Computed values

We ran rSCAN on dihafnium silicide (P63/mmc) and found that its density of states within about 0.2 eV of the Fermi level is 0.360 states/eV per atom.
We ran DFT (r2SCAN) on MgInGa4S8 (F-43m) (uniaxial strain ε = -3% along [111]) and found that its lattice constant a is 10.36 Å, its density is 4.037 g/cm³, its mean distance to the nearest neighbour is 2.443 Å, its shortest distance from Ga to its first shell of neighbours is 2.449 Å, its longest distance from Ga to its first shell of neighbours is 2.532 Å and its mean transverse strain is 0.895 %.
We ran DFT (LDA) on mercury telluride (P42/mnm) (+0.5% equibiaxial strain in (001)) and found that its energy relative to the unstrained cell is 0.207 meV/atom and its mean in-plane stress, positive in tension is 0.205 GPa.
We ran DFT (r2SCAN) on YFe2GeSi (I4mm) (remark: doubtful: it relaxed to a cell whose proportions differ from the given one's by over 8%) and found that its density of states within about 0.2 eV of the Fermi level is 0.298 states/eV per atom, its spin polarisation near the Fermi level is 6.37 % and its largest spin moment on one atom is 2.710 μB.
When K3InBr4 (I4/mmm) (+2.4% equibiaxial strain in (001)) is calculated with PET-OMat-S (machine-learned potential), the energy relative to the unstrained cell is 4.153 meV/atom and the mean in-plane stress, positive in tension is 0.682 GPa.
When Hf2TiSe3Te3 (P3m1) (uniaxial strain ε = +1.5% along [11-20]) is calculated with rVV10, the density of states within about 0.2 eV of the Fermi level is 0.295 states/eV per atom, the energy relative to the unstrained cell is 1.477 meV/atom and the uniaxial stress, positive in tension is 1.166 GPa.
We ran DFT-PBEsol on Na3LiSn2O6 (P1) and found that its calculated band gap is 2.11 eV.
When ruthenium dinitride (Pnnm) (uniaxial strain ε = +4.5% along [001]) is calculated with DFT-PBEsol, the volume is 9.0 Å³/atom.
When PbZn3O4 (P-4m2) is calculated with DFT-PBEsol (remark: doubtful), the mean electronic relative permittivity is 6.707 and the long-wavelength refractive index (mean over directions) is 2.590.
We ran r²SCAN+SOC on Rb2Mg2H4ClF (I4/mmm) and found that its volume is 16.1 Å³/atom.
We ran TM on D022 VNi3 (-1.5% equibiaxial strain in (001)) and found that its density of states within about 0.2 eV of the Fermi level is 0.664 states/eV per atom, its mean Fermi velocity is 2.814 10⁵ m/s, its energy relative to the unstrained cell is 5.581 meV/atom and its mean in-plane stress, positive in tension is -5.319 GPa.
We ran PET-OMAD-S (machine-learned potential) on TiNiCuAl (F-43m) and found that its bulk modulus is 149 GPa.
We ran DFT-PBEsol on Hf3ZrCN3 (Immm) and found that its elastic Debye temperature is 560.3 K.
We ran PBEsol+SOC on WIr (P4/mmm) and found that its density of states within about 0.2 eV of the Fermi level is 0.478 states/eV per atom.
We ran HISS+SOC on AgAl (Cmcm) (remark: doubtful) and found that its mean Fermi velocity is 12.84 10⁵ m/s.
When SrLi3 (Pm-3m) is calculated with DFT-PBEsol, the density of states within about 0.4 eV of the Fermi level is 0.832 states/eV per atom and the highest zone-centre vibration of the computed cell is 253.8 cm⁻¹.